Calculated properties

crystal	symmetry	case	theory	remark	result
GaTaO4(100) surface	C2/m	18.0 Å thick	r2SCAN meta-GGA	-	E_vac − E_VBM 4.81 eV
Hf2S3Se	Pm	nanosheet, 4 layers thick	DFT-LDA	-	E_vac − E_VBM 6.20 eV
Ca3RhZn3	P-1	Zr_{Ca} defect (8-fold site), substitution level 1/12	PET-OMat-S (machine-learned potential)	-	substitution energy 0.23 eV
BaCaPt	P4/nmm	(100) surface, 11.8 Å film	HSE03	-	electron work function 2.62 eV
BaMg2AuSi	I4mm	Cd_{Au} defect, substitution level 1/5	DFT (PBEsol)	-	electronic density of states near the Fermi level (within about 0.4 eV) 0.421 states/eV per atom
AgCuZn2(100) surface	I-4m2	9.3 Å thick	SCAN+rVV10	doubtful	electronic density of states near the Fermi level (within about 0.2 eV) 0.311 states/eV per atom
Ba5Bi3O	Fmmm	-	r2SCAN meta-GGA	-	length of lattice vector a 13.23 Å; lattice parameter b 13.23 Å; lattice parameter c 16.12 Å
InBP2	P3m1	(11-20) surface, 3.6 Å film	r2SCAN meta-GGA	-	E_vac − E_VBM 5.40 eV
Sc3RhGaAl2Sn2(010) surface	Amm2	12.0 Å thick	r2SCAN meta-GGA	-	electronic density of states near the Fermi level (within about 0.2 eV) 0.436 states/eV per atom
Ti2WRh	-	(110)-cut slab, ~9 Å thick	PBEsol+DMFT	-	maximum long-time d-shell magnetic moment in the paramagnetic phase 0.155 μB; max. instantaneous d moment 1.605 μB; mass enhancement factor 1.102
WMo(010) surface	Amm2	8.9 Å thick	AM05	doubtful: it includes the strain energy of another functional's geometry	surface energy σ 3.52 J/m²
PdAu3In3Sn3(11-20) surface	P3m1	6.7 Å thick	HSE06 hybrid DFT	-	electronic density of states near the Fermi level (within about 0.2 eV) 0.426 states/eV per atom